compound  symmetry  system  functional  remark  result  lab value
beta-dialuminium titanium pentaoxide  Cmcm  substitutional Sb impurity at the Ti site (SbTi), 1 in 6  r2SCAN  -  total magnetization of the cell 1 μB; max. atomic spin moment ms 0.150 μB  -
Pt3Ni5  R3m  -  MACE-MPA-0 (machine-learned potential)  -  E_form 0.02 eV atom⁻¹  -
Cs4CrSeS3  Cm  -  HSE06  -  E_form -1.07 eV atom⁻¹  -
Sc3Ta2NbC6  -  slab model of the (010) surface, about 14 Å thick ({11-20} on the underlying hexagonal axes)  HISS  -  DOS near EF (about ±0.2 eV) 0.153 states/eV per atom  -
SrHfP2  R3m  (11-20) surface, 9.6 Å film  HSE06  -  electron affinity 3.29 eV  -
NbOBr2  -  sheet  HSE06  -  lattice parameter a 3.895 Å; b-axis lattice constant 7.016 Å; vertical distance between the top and bottom atoms 4.176 Å  -
In3GaP3As  Amm2  neutral P vacancy (next to 1 Ga and 3 In), 32-atom cell, from the pure elements  HSE06  doubtful: it includes the strain energy of another functional's geometry  ΔEf 2.92 eV  -
RbMnVBr6  P312  -  PBEsol  -  net magnetization 0.78 μB/atom  -
NbAuSe2(11-20) slab  P63/mmc  8.5 Å film  vdW-DF3-opt2  doubtful: it includes the strain energy of another functional's geometry  surface energy γ 1.08 J/m2  -
RuIrCuAl(110) slab  P4mm  8.1 Å film  MACE-MPA-0 (machine-learned potential)  -  surface energy γ 1.97 J/m2  -
Ca3LaPt8  P1  neutral Pt vacancy (VPt) (site 4 of 4), 36-atom cell  TASK  -  DOS near EF (about ±0.4 eV) 0.515 states/eV per atom  -
Rb2LiDyBr6  P4/mmm  -  SOGGA11  -  net magnetization 0.50 μB/atom  -
RbNbI2Cl4  P-1  -  TASK  doubtful  mh* (harmonic average over directions) 1.905 mₑ  -
PbTe3(100) slab  P4/nmm  6.7 Å film  r2SCAN+rVV10  doubtful  DOS near EF (about ±0.2 eV) 0.308 states/eV per atom  -
Sr2Ag4GaSn3  C222  substitutional Na impurity at the Sr site (NaSr), 1 in 6  r2SCAN  -  DOS near EF (about ±0.4 eV) 0.457 states/eV per atom  -
ScSbO4  P21/c  (001) surface, 13.2 Å film  r2SCAN  -  calculated VBM–CBM gap 2.70 eV  -
iron digermanide  -  slab model of the (100) surface, about 9 Å thick, with Sn for the outermost Ge  PBEsol+DMFT  -  largest paramagnetic-state d-shell local moment at long times 1.007 μB; largest instantaneous d-shell moment m_inst 1.952 μB; quasi-particle mass in units of the bare band mass 2.399  -
cobalt monoboride  Cmcm  -  r2SCAN  -  lattice parameter a 2.841 Å; b-axis lattice constant 7.134 Å; c-axis lattice parameter 3.014 Å; crystal density 7.585 g/cm3; average distance from each atom to its closest neighbor 1.944 Å; avg. distance from Co to its 7 NNs 2.099 Å  CoB (Pnma): density 7.25 g/cm³ (single crystal, 291 K, specific gravity)
Cu3Si2(10-11) slab  R-3m  4.6 Å film  vdW-DF-C09  doubtful: it includes the strain energy of another functional's geometry  surface energy γ 1.65 J/m2  -
Li2BaSiSSe3  Cm  Sb substituting for Se (site 1 of 2), 1 in 12  r2SCAN  -  total magnetization of the cell 1 μB; max. atomic spin moment ms 0.272 μB  -
Sn3PtS6Te2  Cm  substitutional Al impurity at the Sn site (AlSn) (next to 4 S and 2 Te), 1 in 12  WC  doubtful: it includes the strain energy of another functional's geometry  substitution energy E_sub -1.17 eV  -
cadmium diarsenide(010) slab  Pna21  8.5 Å film  HSE06  doubtful: it includes the strain energy of another functional's geometry  surface energy γ 0.74 J/m2  -
Co4Ni8Cu  C2/m  -  PET-OMat-S (machine-learned potential)  without LO-TO splitting  ω_max(Γ) 276 cm^-1  -
Cu11Ga3  Pm  In substituting for Ga (site 1 of 2), 1 in 6  rVV10  -  DOS near EF (about ±0.4 eV) 0.300 states/eV per atom  -